Y3La5Sb8 (R-3m), neutral V_La (site 3 of 3), 32 atoms per supercell by vdW-DF3-opt2 -> calculated E_LUMO − E_HOMO 0.000 eV
wurtzite magnesium telluride, Ir_Mg, Ir doping level: 4.17% by r²SCAN -> calculated E_LUMO − E_HOMO 1.134 eV